crystal & symmetry & case & method & result \\
\hline
Y4Ni2C5 & Pmm2 & - & DFT (r2SCAN) & density 5.67 g/cm³; energy above competing phases -2 meV/atom; cohesive energy 6.28 eV/atom; states at Fermi level 0.24 per eV per atom \\
Na5As2H & Cmc21 & - & r2SCAN with independent particles and r2SCAN's gap & electronic permittivity by independent particles 6.08; spread of the onset of absorption between polarisations 0.30 eV \\
orthorhombic calcium dichloride & Pnnm, No. 58 & temperature: 300 & Boltzmann equation in PET-MAD, on a structure that the potential relaxed and DFT didn't & share of the lattice thermal conductivity that is tunnelling between modes at 300 K by the Boltzmann equation in a learned potential 11 %; share of the heat-carrying phonons' scattering that is by four-phonon collisions at 300 K by the Boltzmann equation in a learned potential 23 %; free path beyond which half of the heat is carried at 300 K by the Boltzmann equation in a learned potential 3.7 nm \\
BaHg$_{2}$Pb$_{2}$ & I4/mmm, No. 139 & - & DFT (r2SCAN) & highest vibration at Γ, without the longitudinal shift 123 cm⁻¹; lowest optical vibration 15 cm⁻¹; frequency of Ba in step with its own copies 51 cm⁻¹ \\
LaLuBiO$_{2}$ & C2/m, No. 12 & - & r2SCAN+rVV10 & volume 21 Å³ per atom \\
Pd$_{3}$Al$_{7}$ & Im$\bar{3}$m, No. 229 & - & DFT (r2SCAN) & net magnetic moment 0.0 μB per atom \\
LiBaSn3 & I4mm & - & DFT-PBEsol & resistivity at 300 K of a square wire 8 nm wide 34.8 μΩ cm \\
NaAgTe & Pnma, No. 62 & - & DFT (r2SCAN) & formation energy -0.7 eV per atom \\